Simulation summary

amorphous In-Zn-O (In:Zn = 2:1) containing one interstitial N2 molecule, at a site beside a void where it rests at charge 0 as an N2 molecule, with N bonded to Zn at 2.32 Å, and N bonded to no metal, Fermi level at the conduction band minimum, against N2 gas by HISS (remark: a learned potential made the glass; not checked against measurements; without dispersion; one site in one model) => formation energy (charge 0) 1.33 eV
one H substituting for O in amorphous InGaZnO4, mean over 4 sites with 1 In + 1 Ga + 2 Zn around the site, Fermi level at the conduction band minimum, against ½O2 and ½H2 by HSE (remark: a learned potential made the glass; not checked against measurements) => formation energy (charge +1) 2.87 eV
Sc(cyclo[CCHCHCHCH])Cp adsorbed on Al/Sc-terminated Al3Sc(111) by r2SCAN+rVV10//rev-vdW-DF2 (remark: the same calculation in rev-vdW-DF2 missed its lab check) => formation energy (against Sc(s), CH4(g) and H2(g)) 9.22 eV
acac adsorbed on Si-terminated IrSi(011) (axes b < a < c), acac: acetylacetonate by r2SCAN+rVV10//rev-vdW-DF2 (remark: the same calculation in rev-vdW-DF2 missed its lab check) => formation energy (against CH4(g), H2O(g) and H2(g)) 3.76 eV
MoN(PF3)3/β-Mo2N(001) (mixed Mo/N termination) by r2SCAN+rVV10//rev-vdW-DF2 (remark: the same calculation in rev-vdW-DF2 missed its lab check; the program warned about an electronic state) => formation energy (against Mo(s), HF(g), PH3(g), NH3(g) and H2(g)) -8.22 eV
interstitial H near the interface of Si3N4 on the polar faces of Al0.25Ga0.75N, 5.4 Å into the amorphous Si3N4 from interface 2, the N face, (000-1), of Al0.25Ga0.75N against Si3N4, bonded to 1 N at charge +1, bonded to 1 Si at charge -1, Fermi level at the VBM of Al0.25Ga0.75N, against H2 molecules by r²SCAN (remark: one site in one model; not checked against measurements) => formation energy (charge +1) -2.67 eV
CCCC adsorbed on Al-terminated RuAl(100) by rev-vdW-DF2 (remark: this method missed its lab check) => formation energy (against CH4(g) and H2(g)) 7.78 eV
MoO2(C2H4)Cl adsorbed on Mo(110) by RPBE//rev-vdW-DF2 (remark: the same calculation in rev-vdW-DF2 missed its lab check) => formation energy (against Mo(s), CH4(g), HCl(g), H2O(g) and H2(g)) -0.60 eV